Computed values

LDA predicts that AgMg₃Sr₄ (110) [P4/mmm, no. 123] (14.3 Å film) has a computed E_g of 0.00 eV. r²SCAN gives a (010) surface slab of Fe₅Ni (about 15 Å thick ({110} on the underlying cubic axes), with Mn for the outermost Fe) (remark: doubtful: the result may owe much to the strain of another method's geometry) a WF of 3.87 eV. GGA-PBEsol gives Fe substituting for Si in akimotoite (magnesium metasilicate) [R3̄, no. 148] (12.5% Fe) a total magnetic moment per cell of 2 μB and a maximum atom-resolved spin moment of 1.634 μB. GGA-PBEsol gives Cu substituting for Co in CoF₃Fr [P6₃/mmc, no. 194] (1 in 6) a density of states within about 0.4 eV of the Fermi energy of 0.584 states/eV per atom, a spin polarization near the Fermi level of -98.86 % and a total magnetic moment per cell of 16 μB. GGA-PBEsol gives As₂La₃P [Immm, no. 71] a volume of 27.9 A^3/atom. GGA-PBEsol gives Cd₄S₅Sn [I4/mmm, no. 139] a bulk elastic modulus of 77 GPa. GGA-PBEsol gives In₂TaTi [P4/mmm, no. 123] a density of states within about 0.2 eV of the Fermi energy of 0.593 states/eV per atom, an avg. Fermi velocity v_F of 3.818 10⁵ m/s, an isotropic shear modulus μ (Hill approximation) of 60.52 GPa, an E_VRH of 157.3 GPa, an elastic stiffness coefficient c11 of 254.3 GPa and an elastic stiffness coefficient c12 of 51.97 GPa. HISS+SOC gives KRhSe₂ (101̄0) [P3̄m1, no. 164] (9.9 Å film) (remark: doubtful: it includes the strain energy of another functional's geometry) a surface formation energy of 0.54 J m⁻². TM predicts that Ir4CuNi3 [Fmm2] has a density of states within about 0.4 eV of the Fermi energy of 1.288 states/eV per atom. LDA gives AlPtU (101̄0) [P6̄2m, no. 189] (11.9 Å film) a magnetic moment of 0.70 μB per atom. HSE gives Br₂ClCs₃ (101̄0) [P3̄m1, no. 164] (8.7 Å film) a valence band maximum below the vacuum level of 5.67 eV. optB86b-vdW+SOC predicts that an isolated sheet of copper sulfate [P2₁/m, no. 11] (1 layer) (remark: not the ground state) has a maximum atom-resolved spin moment of 0.581 μB and a maximum absolute local orbital moment of 0.071 μB.